At the transition-state theory on HSE06-D3(BJ)//r2SCAN+rVV10 with a ωB97M-V cluster correction level, the reaction Cl* + H* → HCl(g) (recombinative desorption) at two neighbouring rebonded atoms at a step's foot (Si-Cl and Si-H) on otherwise Cl-covered Si(001)-2×1 with rebonded SB steps (4.73 nm² cell) (remark: r2SCAN+rVV10 missed its lab check on barriers; the products lie above the transition state; the saddle may be that of another motion) shows a log₁₀ of the first-order rate constant for barrier crossing at 400 °C, in s⁻¹ of -8.0, a log₁₀ of the first-order rate constant for barrier crossing at 600 °C, in s⁻¹ of -2.9, a log₁₀ of the first-order rate constant for barrier crossing at 800 °C, in s⁻¹ of 0.3 and a log₁₀ of the first-order rate constant for barrier crossing at 1000 °C, in s⁻¹ of 2.6. At the transition-state theory on rev-vdW-DF2//r2SCAN+rVV10 level, the reaction Br* + H* → HBr(g) (recombinative desorption) at two bonded surface atoms (Ge-Br and Ge-H) on otherwise hydrogen-covered germanium (110) surface (A = 1.36 nm² per surface cell) (remark: r2SCAN+rVV10 missed its lab check on barriers; the products lie above the transition state) shows a log₁₀ of the first-order rate constant for barrier crossing at 300 °C, in s⁻¹ of -1.2, a log₁₀ of the first-order rate constant for barrier crossing at 400 °C, in s⁻¹ of 1.0 and a log₁₀ of the first-order rate constant for barrier crossing at 500 °C, in s⁻¹ of 2.6. At the transition-state theory on rev-vdW-DF2//r2SCAN+rVV10 level, the reaction GeH2* → Ge* + H2(g) (elimination from an adsorbed fragment; the group's H leaves with one of its own H atoms) bridging neighbouring atoms of two dimers in one row (Ge and Ge) on otherwise clean 1 ML Ge/Si(001)-(2×1) (A = 2.36 nm² per surface cell) (remark: not checked against measurements; other bonds change too; the surface rearranged as it relaxed) shows a log₁₀ of the first-order rate constant for barrier crossing at 400 °C, in s⁻¹ of 6.2, a log₁₀ of the first-order rate constant for barrier crossing at 600 °C, in s⁻¹ of 7.9, a log₁₀ of the first-order rate constant for barrier crossing at 800 °C, in s⁻¹ of 9.0 and a log₁₀ of the first-order rate constant for barrier crossing at 1000 °C, in s⁻¹ of 9.7. At the transition-state theory on HSE06-D3(BJ)//r2SCAN+rVV10 level, the etch step (*CH2)(*O)2SiF + HF(g) + H2O(g) → (*O)2SiF2 + *CH3 + H2O(g) (HF breaking the Si-C back bond, with H2O as the proton's relay; CH2 in place of one of the site's O neighbours) on SiO2(101) (α-cristobalite) with a surface hydroxyl density of 4.9 nm⁻² in the form of single silanols (surface area of 1.63 nm² per cell) (remark: r2SCAN+rVV10 missed its lab check on barriers) shows a log10 of the first-order rate constant in s⁻¹ for reaction of the adsorbed reactant at 25 °C of -26.7, a log10 of the first-order rate constant in s⁻¹ for reaction of the adsorbed reactant at 250 °C of -10.3 and a log10 of the first-order rate constant in s⁻¹ for reaction of the adsorbed reactant at 600 °C of -1.5. At the transition-state theory on ωB97M-V//r2SCAN+rVV10 level, the reaction O-H* + O-InMe2* → (O)2InMe* + CH4 (later ligand exchange; following O-H* + InMe3 → O-InMe2* + CH4; the grafted In is bonded to one O and one OH of the surface) on bixbyite In2O3(111) with a bridging hydroxyl coverage of 3.4 OH/nm² (A = 1.78 nm² per surface cell) (remark: r2SCAN+rVV10 missed its lab check on barriers; a lower path may exist) shows a log₁₀ of the first-order rate constant for barrier crossing at 100 °C, in s⁻¹ of -8.0, a log₁₀ of the first-order rate constant for barrier crossing at 200 °C, in s⁻¹ of -3.5, a log₁₀ of the first-order rate constant for barrier crossing at 300 °C, in s⁻¹ of -0.6 and a log₁₀ of the first-order rate constant for barrier crossing at 400 °C, in s⁻¹ of 1.5. According to transition-state theory on r2SCAN+rVV10, the reaction N-H* + SiH2(NHtBu)2 → N-SiH(NHtBu)2* + H2 (first ligand exchange) on β-Si3N4(0001) surface with 6.0 NH2/nm² and 6.0 NH/nm² (in-plane supercell area of 1.50 nm²) (remark: this method missed its lab check on barriers; a higher saddle may lie on the way) has a log10 of the first-order rate constant in s⁻¹ for barrier crossing from the adsorbed state at 100 °C of -4.4, a log10 of the first-order rate constant in s⁻¹ for barrier crossing from the adsorbed state at 200 °C of -0.9, a log10 of the first-order rate constant in s⁻¹ for barrier crossing from the adsorbed state at 300 °C of 1.3 and a log10 of the first-order rate constant in s⁻¹ for barrier crossing from the adsorbed state at 400 °C of 2.9. At the transition-state theory on r2SCAN+rVV10 level, the reaction CH3* + H* → CH2* + H2(g) (elimination from an adsorbed fragment; the group's H leaves with the other site's H) at an atom of a step's edge and the lower terrace's nearest (C-CH3 and Si-H) on otherwise H-covered 4H-SiC(0001) with bilayer steps (2.62 nm² cell) (remark: not checked against measurements) shows a log₁₀ of the first-order rate constant for barrier crossing at 1100 °C, in s⁻¹ of 1.0, a log₁₀ of the first-order rate constant for barrier crossing at 1350 °C, in s⁻¹ of 2.9 and a log₁₀ of the first-order rate constant for barrier crossing at 1600 °C, in s⁻¹ of 4.3. At the transition-state theory on r2SCAN+rVV10 level, the reaction O-H* + Hf(NEtMe)4 → O-Hf(NEtMe)3* + HNEtMe (first ligand exchange) on m-HfO2(-111) surface with mixed hydroxylation, 2.3 bridging and 2.3 terminal OH per nm² (A = 1.31 nm² per surface cell) (remark: this method missed its lab check on barriers; a lower path may exist) shows a log₁₀ of the first-order rate constant for reaction from the adsorbed state, in s⁻¹, at 100 °C of 11.4, a log₁₀ of the first-order rate constant for reaction from the adsorbed state, in s⁻¹, at 200 °C of 11.7, a log₁₀ of the first-order rate constant for reaction from the adsorbed state, in s⁻¹, at 300 °C of 11.8 and a log₁₀ of the first-order rate constant for reaction from the adsorbed state, in s⁻¹, at 400 °C of 12.0.